Calculated properties

HSE06 on r2SCAN geometries gives an O atom (bonded to 1 In, 1 Ga and 2 Zn; 3.47 Å from the defect) at an O vacancy (charge +2; the missing O was bonded to 1 Ga and 2 Zn; nearest metals Zn at 2.4 Å, Zn at 2.5 Å, Ga at 3.0 Å, Zn at 3.1 Å and Ga at 3.3 Å) in amorphous 1:1:2 indium-gallium-zinc oxide (remark: such values missed their lab check; a learned potential made the glass) a ¹⁷O NMR quadrupolar coupling parameter C_Q of -2.53 MHz.
HSE06 (relaxed in HSE06) + transition-state theory with r2SCAN prefactors predicts that hydrogen interstitial (H_i) in a-In-Ga-Zn-O with In:Ga:Zn = 4:1:1 (structure 3, 174 atoms per cell) (remark: a learned potential made the glass; the activation energy is too high, to judge by measurements) has an E_a(D) of the defect (q = +1, 100–400 °C) of 1.12 eV and a log10 of the Arrhenius prefactor of the diffusivity in cm²/s for charge +1 between 100 and 400 °C of -2.2.
r2SCAN on r2SCAN+rVV10 geometries gives intact adsorbed RuO4 on (100)-oriented Si0.5Ge0.5 in the 2×1 dimer reconstruction with one chemisorbed Cl at every dimer atom (0.82 nm⁻² coverage) (remark: one random arrangement of the alloy; at best metastable, as a reacted form is lower; a bond of the surface opens) a vacuum level with the adsorbate relative to that of the adsorbate-free surface of 0.04 eV.
HSE06 predicts that a Hg_In center in c-In2O3 (In site surrounded by 6 O atoms averaging 2.19 Å away, m_tot(q = +1) = 0 μB, m_tot(q = 0) = 1 μB) (remark: such values missed their lab check) has an energy released on relaxing charge state +1 from the equilibrium geometry of charge state 0 to its own of 0.83 eV, a Huang–Rhys factor in charge state +1, starting from the geometry of charge state 0 of 19, an effective harmonic phonon energy of the q = +1 potential energy curve in the +1/0 configuration coordinate diagram of 38 meV, an energy released on relaxing charge state 0 from the equilibrium geometry of charge state +1 to its own of 1.03 eV, a Huang–Rhys factor in charge state 0, starting from the geometry of charge state +1 of 25 and an effective harmonic phonon energy of the q = 0 potential energy curve in the +1/0 configuration coordinate diagram of 36 meV.
DD-PBE0 on HSE06 geometries predicts that a nearest-neighbor Ga_Al–Ga_Al pair in alpha-Al2O3 (R-3c) (charge -1, spin 1/2, about C1 symmetry, nucleus: Ga with 6 O at 1.86 to 2.12 Å, part of the defect, 2.85 Å from the atom with the most spin) (remark: this charge is never the stable one) has an e²qQ/h for ⁶⁹Ga of 10.3 MHz and an atomic spin population (Voronoi partitioning) of 0.001 electrons.
r2SCAN gives an O atom (bonded to 2 In and 2 Ga; 3.39 Å from the defect) at an O vacancy with one H 3.3 Å away (charge -1; as H on metal; the missing O was bonded to 1 In and 2 Ga; the metals nearest to the vacant site are In at 1.5 Å, Ga at 1.7 Å, Ga at 2.7 Å, Ga at 3.5 Å and In at 3.7 Å) in amorphous In-Ga mixed oxide with a molar In-to-Ga ratio of 1:1 (remark: not checked against measurements; a learned potential made the glass; metals trap two of the electrons, and in HSE06 such forms are almost never as stable as charge +1; without the cell's charged background, about 0.2 eV higher per unit of positive charge; with the core hole its sign may differ) an O 1s binding energy shift without final-state effects, relative to the O average in the defect-free film of 1.14 eV and a change in the atom's initial-state O 1s binding energy on introducing the defect of 0.17 eV.
HSE06 ΔSCF on r2SCAN+rVV10 geometries predicts that a surface Mg atom (bonded to 5 O, and to F of the adsorbate; 1.1 Å below the adsorbate-free surface's top heavy atom; Mg-O 1.99 to 2.16 Å, Mg-adsorbate F 1.96 Å) beside reacted WF6 (split into F5OW (with O from the slab, with no bond to the surface) and F (on Mg)) on OH-terminated MgO(111) with a bridging OH density of 13.1 nm⁻² (1.09 nm⁻² coverage) (remark: its lab check passed, but had no case like this; other products may be lower) has a Mg 2p3/2 relative binding energy (substrate line set to zero) of 0.43 eV.
HSE06 on r2SCAN geometries gives an O atom (bonded to 1 Ga and 2 Zn at 1.79 to 1.91 Å) in amorphous Ga-Zn mixed oxide with a molar Ga-to-Zn ratio of 5:1 (melt-quench model no. 7, without defects) (remark: such values missed their lab check; a learned potential made the glass) a ¹⁷O NMR quadrupolar coupling parameter C_Q of 6.29 MHz.
r2SCAN predicts that a Zn atom (bonded to 4 O; 3.34 Å from the defect) at an O vacancy (charge 0; the missing O was bonded to 2 Ga and 1 Zn; nearest metals Ga at 1.4 Å, Zn at 1.7 Å, Ga at 1.8 Å, Zn at 3.3 Å and Ga at 3.5 Å) in amorphous Ga-Zn oxide (Ga:Zn = 2:1) (remark: not checked against measurements; a learned potential made the glass; with the core hole its sign may differ) has a Zn 1s binding energy shift without final-state effects, relative to the Zn average in the defect-free film of -0.20 eV and a change in the atom's initial-state Zn 1s binding energy on introducing the defect of -0.03 eV.
CCSD(T)//ωB97X-D3(BJ) predicts that the gas-phase dissociation GaCpCl2 → GaCpCl + Cl (remark: not checked against measurements) has a ΔE_diss(0 K) of 4.15 eV.
rev-vdW-DF2 predicts that the band of the rock of CH3 bonded to Si (mixed with the antisymmetric Si-C stretch of CH3 bonded to Si; the 2nd highest in wavenumber of 3 such; 2 modes per cell) at the reacting site after the step O-H* + SiMe3(NMe2) → O-SiMe3* + HNMe2 on OH-terminated α-cristobalite SiO2(101) with 4.9 single Si-OH groups per nm² (in-plane cell area of 1.6 nm²) (remark: not checked against measurements; the product may have lower forms) has an infrared band strength per cell for out-of-plane polarisation of 1.1 km/mol.
HSE06 gives a Ni_Zr center in m-ZrO2 (charge +2, spin 1, about C1 symmetry, nucleus: Ni with 6 O at 1.84 to 2.00 Å, part of the defect, 1.92 Å from the atom with the most spin) (remark: a lower, rearranged state exists) an atomic spin population (Voronoi partitioning) of -0.050 electrons, an integrated s spin density inside the atomic PAW sphere of -0.003 electrons, a PAW-sphere p spin population of the atom of -0.006 electrons and a d-projected spin magnetization within the atom's PAW sphere of -0.041 electrons.
r2SCAN+rVV10 predicts that the reaction Si-C + HBr → Si-Br + H-C of one molecule with one Si-C bond in amorphous silicon oxycarbide with 9% C and no H (modelled as Si42C10O64) (at one 1.97 Å bond picked for a low product, with the attacked Si bonded to 3 O and 1 C, and the leaving C to 4 Si at angles of 100°, 110° and 111° to the bond) (remark: not checked against measurements; the glass is a bond-switching model) has an energy of the pre-reaction complex relative to the gas-phase molecule and the bare glass of -0.44 eV.
PBE0-D3(BJ)//ωB97X-D3(BJ) gives the gas-phase reaction of Rh(CH2CHCH2)(CO)2 with CH4 giving the oxidative-addition product RhH(CH2CHCH2)(CH3)(CO)2 (remark: the same calculation in ωB97M-V missed its lab check on activation energies) an activation enthalpy ΔH‡ at 298 K for the singlet pathway from isolated reactants of 156.6 kJ mol⁻¹.
r2SCAN+rVV10 gives a shorted ferroelectric capacitor with P4mm PbZr0.5Ti0.5O3(001) meeting the terminal Ir plane of IrAl(001) at both interfaces (17 cation planes thick, ending in PbO, ordered alloy, CsCl-type IrAl strained to fit the film, abrupt single-domain model, at the interface that the polarization points away from) (remark: not checked against measurements; the electrode is strained by up to 5.7%) an areal density of O(film)–Ir(electrode) contacts of 6.3 per nm², a smallest interatomic separation between film-side O and electrode-side Ir of 1.92 Å, an average O–Ir contact length (O in the film, Ir in the electrode) of 1.95 Å, an areal density of Pb(film)–Ir(electrode) contacts of 6.3 per nm², a smallest interatomic separation between film-side Pb and electrode-side Ir of 2.66 Å and an average Pb–Ir contact length (Pb in the film, Ir in the electrode) of 2.66 Å.
HSE06 predicts that Al on Hf's site next to La on Hf's site in monoclinic HfO2 (P21/c) (charge -1, spin 1/2, about C1 symmetry, nucleus: O with 1 Al at 1.87 Å, 1 O at 2.11 Å, 1 Hf at 2.13 Å and 1 La at 2.47 Å, with the most spin) (remark: this charge is never the stable one) has a PAW-sphere p spin population of the atom of 0.412 electrons.